DFT results

a-In-Ga-O (In:Ga = 1:1) containing an O_i defect, mean over 6 sites with 2 In + 2 Ga around the defect's anion, Fermi level at the conduction band minimum, against ½O2 | HSE (remark: a learned potential made the glass; not checked against measurements, and a related check on crystals missed) | energy required to form the defect in charge state -2: -0.88 eV
the reactant complex of the gas-phase abstraction Rh(MeCp)(chd) + F → Rh(cyclo[CH2CHCHCHCHCH])(MeCp) + HF, doublet; chd: 1,3-cyclohexadiene | ωB97X-D3(BJ) | entropy with respect to the infinitely separated reactants (298 K, 1 bar): -107.4 J/(mol K) | Rh–F bond length (additional bond between the reactants): 1.97 Å | Mayer bond order (MBO) of the additional Rh–F bond linking the reactants: 0.56 | Hirshfeld charge of the first reactant fragment: 0.37 e | spin density summed over the first reactant's atoms: 0.94
amorphous gallium zinc oxide with an atomic Ga:Zn ratio of 1:1, O atom (bonded to 1 Ga and 2 Zn; 3.80 Å from the defect) at interstitial H (charge -1; as a hydroxyl; nearest metals Zn at 2.2 Å, Zn at 2.4 Å, Ga at 2.5 Å, Ga at 3.0 Å and Ga at 3.0 Å) | HSE06 on r²SCAN geometries (remark: such values missed their lab check; a learned potential made the glass; metals trap two of the electrons; includes a lasting rearrangement of the glass) | ¹⁷O quadrupole coupling C_Q (eQV_zz/h): 5.65 MHz
a-HfO2 (6.7 OH/nm²), surface Hf atom (bonded to 6 O, and to F of the adsorbate; 3.3 Å below the adsorbate-free surface's top heavy atom; one of 2 alike) beside intact adsorbed TaF5, 0.84 nm⁻² coverage | r²SCAN+rVV10 (remark: one small patch, and a learned potential made the glass) | smallest bond length d(Hf–O): 1.99 Å | distance from Hf to its farthest bonded O neighbor: 2.27 Å | length of the Hf-F bond to the adsorbed species: 2.15 Å
Ge(100)-(2×1), with one F on each dimer atom, etch step (*Ge)2(*GeF)GeF + H2O(g) → (*Ge)2GeF(OH) + *GeHF (H2O breaking the Ge-Ge dimer bond), 1.28 nm² cell | HSE06-D3(BJ)//r²SCAN+rVV10 (remark: r2SCAN+rVV10 missed its lab check on barriers) | forward barrier from the adsorbed state: 0.93 eV | ΔE_TS vs. isolated reactants: 0.30 eV | reverse activation energy: 0.88 eV
rutile GeO2 [P4_2/mnm], Ga at the Ge position paired with an O vacancy, charge 0, spin 1/2, about Cs symmetry, nucleus: Ge with 5 O at 1.79 to 1.85 Å, 3.63 Å from the atom with the most spin | r²SCAN on HSE06 geometries (remark: this charge is never the stable one) | e²qQ/h of ⁷³Ge: -21.7 MHz | N↑ − N↓ in the atom's Voronoi cell: 0.063 electrons
ZnO (P63mc) with As on 2.78% of the Zn sites (1.2×10²¹ cm⁻³), periodic array of neutral dopants, at the undoped r2SCAN lattice, a competing form, site symmetry 3m | r²SCAN (remark: not checked against measurements) | energy relative to the preferred form with site symmetry m: 0.29 eV | interatomic distance from As averaged over its first nearest neighbors (1NN): 1.999 Å | shortest As nearest-neighbor distance: 1.873 Å | largest distance from As to a nearest neighbor: 2.041 Å | As offset from the regular lattice position: 0.17 Å
hydroxylated hexagonal La2O3(0001), with 10.0 OH per nm², reaction OH* + HCOOH → O2CH* + H2O (surface group's replacement), 1.20 nm² cell | HSE06-D3(BJ)//r²SCAN+rVV10 (remark: not checked against measurements) | energy of the separated products relative to the separated reactants, at the best site found: -1.01 eV
cleavage of CH3CH(CH3)OH* into CH3CH(CH3)O* and H* on the (111) face of iridium predosed with 2.5 Me-amd per square nanometre, 1.61 nm² cell, Me-amd: N,N'-dimethylacetamidinate | harmonic transition-state theory on rev-vdW-DF2 (remark: this method missed its lab check on clean surfaces' barriers; may be too fast, as any rise to the separated fragments isn't counted) | log10 of the forward rate constant in s⁻¹ at 200 °C: 6.3 | log10 of the forward rate constant in s⁻¹ at 300 °C: 7.2 | log10 of the forward rate constant in s⁻¹ at 400 °C: 7.9
the aqueous cleavage of the Ge-O bond of Ge(SiH3)3-OH (a cluster model of SiGe) by water, 3 further explicit waters, in pure water, direct path with no adduct | LC-ωPBE-D3(BJ)/SMD//B3LYP-D4 (remark: this method missed its lab check; the change with temperature is unreliable) | lg(k/s⁻¹) per bond from Eyring theory in pure H2O at 80 °C: -4.6 | lg(k/s⁻¹) per bond from Eyring theory in pure H2O at 160 °C: -2.9
NiF2(110), reaction Ni* + 2 F* + pyridine(g) → Ni vacancy + NiF2(py)(g) (py = pyridine) at a top Ni atom (originally bonded to 5 F), surface area of 1.20 nm² per cell | HSE06-D3(BJ)//r²SCAN+rVV10 (remark: not checked against measurements) | overall energy of reaction per atom etched: 3.69 eV
oxidation of the Ge–Si bond in the SiGe cluster model GeH2(OH)-SiH3 by H2SO5 in aqueous solution, 3 additional explicit water molecules, 1 M preassociated etchant, stepwise oxidation | ωB97M-V/C-PCM//B3LYP-D4 (remark: this method missed its lab check; in ωB97M-V/SMD it lies below a neighboring minimum, so is no barrier from that side) | G_rel of the 1st TS (Si–O formation with 2-fold H transfer, 25 °C, separated reactants as reference): 68.8 kJ/mol